First-principles data

When a missing Si atom near the interface of pseudomorphic Si on Si0.75Ge0.25(001) (2.0 Å into the Si from interface 1, at a site bonded to 4 Si) is calculated with TASK (remark: one site in one model; shallow levels aren't counted; a nearby site is lower; a lower state of another sort isn't counted), the stable defect charge at EF − EV = 0, with EV that of Si0.75Ge0.25 is 0.00 e and the stable charge state at the CBM of Si0.75Ge0.25 is -2 e.